## V2Ni4Pt3 in #12
DFT-r2SCAN results
resistivity times mean free path along worst axis: 20.5 ×10⁻¹⁶ Ω m²

## LaRh3Cu2 in #191
DFT-r2SCAN results
resistivity times mean free path along worst axis: 16.5 ×10⁻¹⁶ Ω m²

## ZrMoSi in #59
DFT-r2SCAN results
resistivity times mean free path along worst axis: 31.6 ×10⁻¹⁶ Ω m²

## Mg2In in #189
DFT-r2SCAN results
resistivity times mean free path along worst axis: 16.8 ×10⁻¹⁶ Ω m²